According to DFT-r2SCAN, a Zn atom (bonded to 4 O; 3.84 Å from the defect) at an O vacancy holding two H (charge +2; as one H on metal and a hydroxyl; the missing O was bonded to 1 In and 2 Ga; nearest metals Ga at 1.7 Å, In at 2.2 Å, Ga at 2.5 Å, Zn at 3.0 Å and Ga at 3.5 Å) in amorphous InGaZnO4 of low density (5.53 g/cm³) (remark: not checked against measurements; a learned potential made the glass; without the cell's charged background, about 0.2 eV higher per unit of positive charge; with the core hole its sign may differ) has an initial-state Zn 1s binding-energy shift (relative to its element's mean in the defect-free film) of 0.28 eV and an initial-state Zn 1s binding-energy shift (relative to the same atom without the defect) of -0.01 eV.